Compound  System  Theory  Remark  Log10 of the equilibrium fractional coverage by the intact molecule, ignoring reactions (250 °C)
clean (100) surface of TiN  bis(cyclopentadienyl)ruthenium adsorbed on a full inhibitor layer of bis(dimethylamino)dimethylsilane (bound by SiMe2(NMe2)2 → SiC4H12N* + C2H6N*; 1.1 per nm²), 1.78 nm² cell, gas at 10 Pa  transition-state theory on optB88-vdW//r²SCAN+rVV10  not checked against measurements; its electronic state is in doubt; with estimated vibrations  -6.1